Computed values

compound; symmetry; system; theory; remark; result
TaAu; P4/mmm; on the lattice of TaPt; PET-OMat-S (machine-learned potential); without LO-TO splitting; highest optical phonon frequency at Γ 174 cm⁻¹
rhombohedral LiSc2NbO6; R3; -; optB88-vdW; -; theoretical minimum vertical band gap 3.941 eV
tetragonal Ca6Mg2Cu3Ag; I4mm; -; PBEsol; -; theoretical E_gap 0.0 eV
Ti3Ni; P4/mmm; on the lattice of Zr3Ni; LDA+SOC; -; "density of states within about 0.2 eV of the Fermi energy 1.680 states/eV per atom; average Fermi velocity 1.709 10⁵ m/s"
LaCuSnS3; P21/m; -; HSE06; -; E_f -1.2 eV per atom
tetragonal Ba4SbP; P4/mmm; -; PBEsol; -; E_f -0.9 eV per atom
tetragonal PdNiSn; P4/nmm; -; HSE06; -; volume 16 A^3/atom
Ti2CdC MAX phase; -; -; r2SCAN; -; volume 15 A^3/atom